crystal, symmetry, functional, strain at the best simple match to GaAs(001) that keeps its symmetry [%]
Fe11Co7Al2, P4/mmm, r2SCAN, 0.2
Mn4Co5Al, P4/mmm, r2SCAN, 0.8